Computed values

Within harmonic transition-state theory on optB88-vdW//rev-vdW-DF2, CH3O* → CH3* + O* on the Si-terminated NbSi2(10-12) surface (remark: the same calculation in rev-vdW-DF2 missed its lab check on barriers; a structure isn't fully relaxed; the surface itself rearranges) is found to have a base-10 logarithm of the forward reaction rate constant in s⁻¹ at 200 °C of 1.1, a base-10 logarithm of the forward reaction rate constant in s⁻¹ at 300 °C of 3.3 and a base-10 logarithm of the forward reaction rate constant in s⁻¹ at 400 °C of 4.8.
the reaction Ta(N(CH3)2)5(NH2)* → Ta(N(CH3)2)5(NH)* + H* on N-terminated ε-TaN(10-11) was studied in harmonic transition-state theory on rev-vdW-DF2 (remark: this method missed its lab check on barriers), where its base-10 logarithm of the forward reaction rate constant in s⁻¹ at 200 °C equals 4.4, its base-10 logarithm of the forward reaction rate constant in s⁻¹ at 300 °C equals 5.7, its base-10 logarithm of the forward reaction rate constant in s⁻¹ at 400 °C equals 6.7 and its log10 of the reverse rate coefficient in s⁻¹ per surface site at 300 °C, for unit coverages of the reacting species equals -5.9.
Within harmonic transition-state theory on optB88-vdW//rev-vdW-DF2, CH3N* → CH3* + N* on the Si-terminated CoSi2(111) surface (remark: the same calculation in rev-vdW-DF2 missed its lab check on barriers; the surface itself rearranges) is found to have a base-10 logarithm of the forward reaction rate constant in s⁻¹ at 200 °C of -10.3, a base-10 logarithm of the forward reaction rate constant in s⁻¹ at 300 °C of -6.3 and a base-10 logarithm of the forward reaction rate constant in s⁻¹ at 400 °C of -3.4.
Within harmonic transition-state theory on rev-vdW-DF2, the reaction Mo(C6H6)* → Mo(cyclo[CCHCHCHCHCH])* + H* on Si-terminated hexagonal MoSi2(10-11) (remark: this method missed its lab check on barriers) is found to have a base-10 logarithm of the forward reaction rate constant in s⁻¹ at 200 °C of -6.3, a base-10 logarithm of the forward reaction rate constant in s⁻¹ at 300 °C of -2.9, a base-10 logarithm of the forward reaction rate constant in s⁻¹ at 400 °C of -0.5 and a log10 of the reverse rate coefficient in s⁻¹ per surface site at 300 °C, for unit coverages of the reacting species of -0.3.
Within harmonic transition-state theory on r2SCAN+rVV10//rev-vdW-DF2, COOH* dissociation to CO2* + H* on the NiSi(111) surface exposing both Ni and Si (remark: the same calculation in rev-vdW-DF2 missed its lab check on barriers) is found to have a base-10 logarithm of the forward reaction rate constant in s⁻¹ at 200 °C of 6.4, a base-10 logarithm of the forward reaction rate constant in s⁻¹ at 300 °C of 7.6, a base-10 logarithm of the forward reaction rate constant in s⁻¹ at 400 °C of 8.4 and a log10 of the reverse rate coefficient in s⁻¹ per surface site at 300 °C, for unit coverages of the reacting species of 1.1.
the reaction Mo((CH3)3CN)2(N(CH3)2)2* → Mo((CH3)3CN)(N(CH3)2)2* + (CH3)3CN* on Mo/N-terminated β-Mo2N(001) was studied in harmonic transition-state theory on optB88-vdW//rev-vdW-DF2 (remark: the same calculation in rev-vdW-DF2 missed its lab check on barriers; the program warned about an electronic state), where its base-10 logarithm of the forward reaction rate constant in s⁻¹ at 200 °C equals 0.6, its base-10 logarithm of the forward reaction rate constant in s⁻¹ at 300 °C equals 2.8, its base-10 logarithm of the forward reaction rate constant in s⁻¹ at 400 °C equals 4.4, its log10 of the reverse rate coefficient in s⁻¹ per surface site at 300 °C, for unit coverages of the reacting species equals 0.9 and its log₁₀ of the surface reaction probability per collision from the gas phase at 300 °C equals 0.0.
the reaction SiCl* + H* → HCl* + Si* on W(110) was studied in harmonic transition-state theory on rev-vdW-DF2 (remark: this method missed its lab check on barriers; only an estimate, as no saddle converged), where its 200 °C forward rate constant per site at unit coverages, log10(k/s⁻¹) equals -10.0, its 300 °C forward rate constant per site at unit coverages, log10(k/s⁻¹) equals -5.9, its 400 °C forward rate constant per site at unit coverages, log10(k/s⁻¹) equals -2.9 and its log10 of the reverse rate coefficient in s⁻¹ per surface site at 300 °C, for unit coverages of the reacting species equals 7.8.
AlHI2* dissociation to AlHI* + I* on the IrAl(110) surface exposing both Al and Ir was studied in harmonic transition-state theory on rev-vdW-DF2 (remark: this method missed its lab check on barriers; a bond is so stretched that an adsorbate may be little more than its pieces; the barrier may be too low, as DFT didn't follow the whole path), where its base-10 logarithm of the forward reaction rate constant in s⁻¹ at 200 °C equals 9.8, its base-10 logarithm of the forward reaction rate constant in s⁻¹ at 300 °C equals 10.2, its base-10 logarithm of the forward reaction rate constant in s⁻¹ at 400 °C equals 10.5 and its log10 of the reverse rate coefficient in s⁻¹ per surface site at 300 °C, for unit coverages of the reacting species equals 6.1.
the elementary step *BH → *B + *H on Ru(0001) was studied in harmonic transition-state theory on rev-vdW-DF2 (remark: this method missed its lab check on barriers), where its base-10 logarithm of the forward reaction rate constant in s⁻¹ at 200 °C equals 10.3, its base-10 logarithm of the forward reaction rate constant in s⁻¹ at 300 °C equals 10.7, its base-10 logarithm of the forward reaction rate constant in s⁻¹ at 400 °C equals 11.1 and its log10 of the reverse rate coefficient in s⁻¹ per surface site at 300 °C, for unit coverages of the reacting species equals 10.1.
Within harmonic transition-state theory on r2SCAN+rVV10//rev-vdW-DF2, Mo(CH2CHCH2)* + H* → Mo* + CH3CHCH2* on Mo(111) (remark: the same calculation in rev-vdW-DF2 missed its lab check on barriers; the saddle is only one stage's, and another may be higher; DFT didn't follow the whole path; the saddle is mainly another motion than the bond's breaking) is found to have a 200 °C forward rate constant per site at unit coverages, log10(k/s⁻¹) of -2.6, a 300 °C forward rate constant per site at unit coverages, log10(k/s⁻¹) of 0.3, a 400 °C forward rate constant per site at unit coverages, log10(k/s⁻¹) of 2.3 and a log10 of the reverse rate coefficient in s⁻¹ per surface site at 300 °C, for unit coverages of the reacting species of 7.1.
the reaction Pt(CO)* → Pt* + CO* on Si-terminated PtSi(011) (axes b < a < c) was studied in harmonic transition-state theory on optB88-vdW//rev-vdW-DF2 (remark: the same calculation in rev-vdW-DF2 missed its lab check on barriers), where its base-10 logarithm of the forward reaction rate constant in s⁻¹ at 200 °C equals -3.3, its base-10 logarithm of the forward reaction rate constant in s⁻¹ at 300 °C equals -0.5, its base-10 logarithm of the forward reaction rate constant in s⁻¹ at 400 °C equals 1.4 and its log10 of the reverse rate coefficient in s⁻¹ per surface site at 300 °C, for unit coverages of the reacting species equals 11.6.
COH* → CO* + H* on the Si-terminated NiSi2(111) surface was studied in harmonic transition-state theory on optB88-vdW//rev-vdW-DF2 (remark: the same calculation in rev-vdW-DF2 missed its lab check on barriers), where its base-10 logarithm of the forward reaction rate constant in s⁻¹ at 200 °C equals 8.8, its base-10 logarithm of the forward reaction rate constant in s⁻¹ at 300 °C equals 9.5, its base-10 logarithm of the forward reaction rate constant in s⁻¹ at 400 °C equals 10.0 and its log10 of the reverse rate coefficient in s⁻¹ per surface site at 300 °C, for unit coverages of the reacting species equals 1.2.
the reaction CH2CO* → CH2C* + O* on Cu(111) was studied in harmonic transition-state theory on r2SCAN+rVV10//rev-vdW-DF2 (remark: the same calculation in rev-vdW-DF2 missed its lab check on barriers), where its base-10 logarithm of the forward reaction rate constant in s⁻¹ at 200 °C equals -0.1, its base-10 logarithm of the forward reaction rate constant in s⁻¹ at 300 °C equals 1.9, its base-10 logarithm of the forward reaction rate constant in s⁻¹ at 400 °C equals 3.4, its log10 of the reverse rate coefficient in s⁻¹ per surface site at 300 °C, for unit coverages of the reacting species equals 5.0 and its log₁₀ of the surface reaction probability per collision from the gas phase at 300 °C equals -9.3.
Within harmonic transition-state theory on r2SCAN+rVV10//rev-vdW-DF2, the reaction CH2CNHCH* → CH2CNHC* + H* on Co/Si-terminated CoSi(100) (remark: the same calculation in rev-vdW-DF2 missed its lab check on barriers; the slab's lower magnetic state isn't used) is found to have a base-10 logarithm of the forward reaction rate constant in s⁻¹ at 200 °C of 5.7, a base-10 logarithm of the forward reaction rate constant in s⁻¹ at 300 °C of 7.0, a base-10 logarithm of the forward reaction rate constant in s⁻¹ at 400 °C of 7.9 and a log10 of the reverse rate coefficient in s⁻¹ per surface site at 300 °C, for unit coverages of the reacting species of 11.2.
Within harmonic transition-state theory on RPBE//rev-vdW-DF2, the reaction SiI2N(CH3)2* → N(CH3)2* + SiI2* on Si-terminated tetragonal WSi2(112) is found to have a base-10 logarithm of the forward reaction rate constant in s⁻¹ at 200 °C of 12.4, a base-10 logarithm of the forward reaction rate constant in s⁻¹ at 300 °C of 12.6 and a base-10 logarithm of the forward reaction rate constant in s⁻¹ at 400 °C of 12.7.
NHN* dissociation to N2* + H* on the HfN(100) surface exposing both Hf and N was studied in harmonic transition-state theory on rev-vdW-DF2 (remark: this method missed its lab check on barriers; the program warned about an electronic state), where its base-10 logarithm of the forward reaction rate constant in s⁻¹ at 200 °C equals 5.3, its base-10 logarithm of the forward reaction rate constant in s⁻¹ at 300 °C equals 6.6, its base-10 logarithm of the forward reaction rate constant in s⁻¹ at 400 °C equals 7.6 and its log10 of the reverse rate coefficient in s⁻¹ per surface site at 300 °C, for unit coverages of the reacting species equals 1.5.
Within harmonic transition-state theory on optB88-vdW//rev-vdW-DF2, PF2* dissociation to PF* + F* on the NiAl(110) surface exposing both Al and Ni (remark: the same calculation in rev-vdW-DF2 missed its lab check on barriers) is found to have a base-10 logarithm of the forward reaction rate constant in s⁻¹ at 200 °C of 11.5, a base-10 logarithm of the forward reaction rate constant in s⁻¹ at 300 °C of 11.6, a base-10 logarithm of the forward reaction rate constant in s⁻¹ at 400 °C of 11.7 and a log10 of the reverse rate coefficient in s⁻¹ per surface site at 300 °C, for unit coverages of the reacting species of 3.3.
Al(N(CH3)2)3Cl → Al(N(CH3)2)3 + Cl (all species adsorbed, Al3Ti(110), Al termination) was studied in harmonic transition-state theory on rev-vdW-DF2 (remark: this method missed its lab check on barriers), where its base-10 logarithm of the forward reaction rate constant in s⁻¹ at 200 °C equals 5.5, its base-10 logarithm of the forward reaction rate constant in s⁻¹ at 300 °C equals 7.0, its base-10 logarithm of the forward reaction rate constant in s⁻¹ at 400 °C equals 8.1 and its log10 of the reverse rate coefficient in s⁻¹ per surface site at 300 °C, for unit coverages of the reacting species equals 4.1.
Within harmonic transition-state theory on r2SCAN+rVV10//rev-vdW-DF2, the decomposition CH2N* → HCN* + H* over Si-terminated IrSi(011), indexed with b < a < c (remark: the same calculation in rev-vdW-DF2 missed its lab check on barriers) is found to have a base-10 logarithm of the forward reaction rate constant in s⁻¹ at 200 °C of 1.0, a base-10 logarithm of the forward reaction rate constant in s⁻¹ at 300 °C of 2.9, a base-10 logarithm of the forward reaction rate constant in s⁻¹ at 400 °C of 4.1 and a log10 of the reverse rate coefficient in s⁻¹ per surface site at 300 °C, for unit coverages of the reacting species of 1.5.
the reaction CH2OH* → CH2* + OH* on Al-terminated γ-TiAl(110) was studied in harmonic transition-state theory on r2SCAN+rVV10//rev-vdW-DF2 (remark: the same calculation in rev-vdW-DF2 missed its lab check on barriers; the slab's lower magnetic state isn't used), where its base-10 logarithm of the forward reaction rate constant in s⁻¹ at 200 °C equals 8.6, its base-10 logarithm of the forward reaction rate constant in s⁻¹ at 300 °C equals 9.3, its base-10 logarithm of the forward reaction rate constant in s⁻¹ at 400 °C equals 9.9 and its log10 of the reverse rate coefficient in s⁻¹ per surface site at 300 °C, for unit coverages of the reacting species equals -8.5.
the elementary step *AlCl + *H → *Al + *HCl over Rh(111) was studied in harmonic transition-state theory on rev-vdW-DF2 (remark: this method missed its lab check on barriers), where its 200 °C forward rate constant per site at unit coverages, log10(k/s⁻¹) equals -7.7, its 300 °C forward rate constant per site at unit coverages, log10(k/s⁻¹) equals -3.8, its 400 °C forward rate constant per site at unit coverages, log10(k/s⁻¹) equals -1.1 and its log10 of the reverse rate coefficient in s⁻¹ per surface site at 300 °C, for unit coverages of the reacting species equals 12.9.
Within harmonic transition-state theory on r2SCAN+rVV10//rev-vdW-DF2, the reaction Al(CH3CH(CH2)CH3)* + H* → Al* + CH3CH(CH3)CH3* on Al-terminated RuAl(100) (remark: the same calculation in rev-vdW-DF2 missed its lab check on barriers; a lower minimum lies just before the saddle) is found to have a 200 °C forward rate constant per site at unit coverages, log10(k/s⁻¹) of -0.6, a 300 °C forward rate constant per site at unit coverages, log10(k/s⁻¹) of 1.8 and a 400 °C forward rate constant per site at unit coverages, log10(k/s⁻¹) of 3.6.
Within harmonic transition-state theory on r2SCAN+rVV10//rev-vdW-DF2, the surface reaction CH3CH2CH2* → CH3CHCH2* + H* on the Ni-terminated δ-Ni2Si(100) surface (axes b < a < c) (remark: the same calculation in rev-vdW-DF2 missed its lab check on barriers) is found to have a base-10 logarithm of the forward reaction rate constant in s⁻¹ at 200 °C of 12.8, a base-10 logarithm of the forward reaction rate constant in s⁻¹ at 300 °C of 12.9, a base-10 logarithm of the forward reaction rate constant in s⁻¹ at 400 °C of 13.0 and a log10 of the reverse rate coefficient in s⁻¹ per surface site at 300 °C, for unit coverages of the reacting species of 9.3.
the reaction Al(N(CH3)3)* → Al* + N(CH3)3* on Al-terminated θ-CuAl2(001) was studied in harmonic transition-state theory on optB88-vdW//rev-vdW-DF2 (remark: the same calculation in rev-vdW-DF2 missed its lab check on barriers), where its base-10 logarithm of the forward reaction rate constant in s⁻¹ at 200 °C equals 9.4, its base-10 logarithm of the forward reaction rate constant in s⁻¹ at 300 °C equals 10.1, its base-10 logarithm of the forward reaction rate constant in s⁻¹ at 400 °C equals 10.5 and its log10 of the reverse rate coefficient in s⁻¹ per surface site at 300 °C, for unit coverages of the reacting species equals 8.8.
the reaction Al(C2H5)2I* → Al(C2H5)2* + I* on Al-terminated Al3Ta(110) was studied in harmonic transition-state theory on RPBE//rev-vdW-DF2, where its base-10 logarithm of the forward reaction rate constant in s⁻¹ at 200 °C equals 9.4, its base-10 logarithm of the forward reaction rate constant in s⁻¹ at 300 °C equals 9.9, its base-10 logarithm of the forward reaction rate constant in s⁻¹ at 400 °C equals 10.2, its log10 of the reverse rate coefficient in s⁻¹ per surface site at 300 °C, for unit coverages of the reacting species equals 9.5 and its log₁₀ of the surface reaction probability per collision from the gas phase at 300 °C equals -3.9.
Within harmonic transition-state theory on rev-vdW-DF2, the elementary step CHNH* + * → CH* + NH* on Si-terminated TiSi2(111) in the C54 phase (remark: this method missed its lab check on barriers; the surface itself rearranges) is found to have a base-10 logarithm of the forward reaction rate constant in s⁻¹ at 200 °C of 3.2, a base-10 logarithm of the forward reaction rate constant in s⁻¹ at 300 °C of 4.9, a base-10 logarithm of the forward reaction rate constant in s⁻¹ at 400 °C of 6.2 and a log10 of the reverse rate coefficient in s⁻¹ per surface site at 300 °C, for unit coverages of the reacting species of 0.7.
Within harmonic transition-state theory on RPBE//rev-vdW-DF2, the reaction cyclo[CH(SiI3)CHCHCHCH]* → (Cp)* + SiI3* on Si-terminated TiSi(210) (axes b < c < a) (remark: close to its periodic image, so may depend on the cell's size) is found to have a base-10 logarithm of the forward reaction rate constant in s⁻¹ at 200 °C of 2.0, a base-10 logarithm of the forward reaction rate constant in s⁻¹ at 300 °C of 3.7, a base-10 logarithm of the forward reaction rate constant in s⁻¹ at 400 °C of 5.0 and a log₁₀ of the surface reaction probability per collision from the gas phase at 300 °C of -12.0.
the step in which adsorbed TiNI3 and adsorbed H react to give adsorbed TiNI2 and adsorbed HI on N/Ti-terminated TiN(100) was studied in harmonic transition-state theory on r2SCAN+rVV10//rev-vdW-DF2 (remark: the same calculation in rev-vdW-DF2 missed its lab check on barriers), where its 200 °C forward rate constant per site at unit coverages, log10(k/s⁻¹) equals -5.0, its 300 °C forward rate constant per site at unit coverages, log10(k/s⁻¹) equals -1.8, its 400 °C forward rate constant per site at unit coverages, log10(k/s⁻¹) equals 0.5 and its log10 of the reverse rate coefficient in s⁻¹ per surface site at 300 °C, for unit coverages of the reacting species equals 12.0.
the reaction Mo((CH3)3CN)(N(CH3)2)2* → Mo((CH3)3CN)(N(CH3)2)* + N(CH3)2* on Si-terminated Mo3Si(110) was studied in harmonic transition-state theory on rev-vdW-DF2 (remark: this method missed its lab check on barriers), where its base-10 logarithm of the forward reaction rate constant in s⁻¹ at 200 °C equals 9.8, its base-10 logarithm of the forward reaction rate constant in s⁻¹ at 300 °C equals 10.3, its base-10 logarithm of the forward reaction rate constant in s⁻¹ at 400 °C equals 10.7 and its log10 of the reverse rate coefficient in s⁻¹ per surface site at 300 °C, for unit coverages of the reacting species equals 4.0.
the CHNH2* → CNH2* + H* step on the Si-terminated RhSi(011) slab (MnP prototype, axes b < a < c) was studied in harmonic transition-state theory on optB88-vdW//rev-vdW-DF2 (remark: the same calculation in rev-vdW-DF2 missed its lab check on barriers), where its base-10 logarithm of the forward reaction rate constant in s⁻¹ at 200 °C equals -1.6, its base-10 logarithm of the forward reaction rate constant in s⁻¹ at 300 °C equals 0.9, its base-10 logarithm of the forward reaction rate constant in s⁻¹ at 400 °C equals 2.6 and its log10 of the reverse rate coefficient in s⁻¹ per surface site at 300 °C, for unit coverages of the reacting species equals 5.2.
AlFI* dissociation to AlI* + F* on the RhAl(110) surface exposing both Al and Rh was studied in harmonic transition-state theory on r2SCAN+rVV10//rev-vdW-DF2 (remark: the same calculation in rev-vdW-DF2 missed its lab check on barriers; a pose with a barely broken bond is lower), where its base-10 logarithm of the forward reaction rate constant in s⁻¹ at 200 °C equals 0.8, its base-10 logarithm of the forward reaction rate constant in s⁻¹ at 300 °C equals 2.9 and its base-10 logarithm of the forward reaction rate constant in s⁻¹ at 400 °C equals 4.3.
the reaction Al(CH3)2* + ScBr3* → Al(CH3)2Br* + ScBr2* on Al/Sc-terminated Al3Sc(111) was studied in harmonic transition-state theory on optB88-vdW//rev-vdW-DF2 (remark: the same calculation in rev-vdW-DF2 missed its lab check on barriers; the saddle is only one stage's, and another may be higher; a lower path, on which other bonds change too, may exist; DFT didn't follow the whole path), where its 200 °C forward rate constant per site at unit coverages, log10(k/s⁻¹) equals 0.6, its 300 °C forward rate constant per site at unit coverages, log10(k/s⁻¹) equals 2.6, its 400 °C forward rate constant per site at unit coverages, log10(k/s⁻¹) equals 4.1 and its log10 of the reverse rate coefficient in s⁻¹ per surface site at 300 °C, for unit coverages of the reacting species equals 10.4.